## pristine Cu(111), surface Cu atom (bonded to H and 9 Cu, and to Si of the adsorbate; 0.1 Å above the adsorbate-free surface's top heavy atom; one of 4 alike) beside intact adsorbed trisilylamine, areal coverage of 1.14 per square nanometer
r²SCAN ΔSCF on r²SCAN+rVV10 geometries results
remark: its lab check passed, but had no case like this
BE(Cu 2p3/2) relative to the Fermi edge with single-line experimental calibration: 933.31 eV
copper 2p3/2 core-electron binding energy shift (ΔCEBE) from the same level in the substrate: 0.51 eV
initial-state component of the Cu 2p3/2 binding energy shift with respect to the substrate line: 0.68 eV
core-hole screening contribution to the Cu 2p3/2 BE shift relative to the substrate signal: -0.17 eV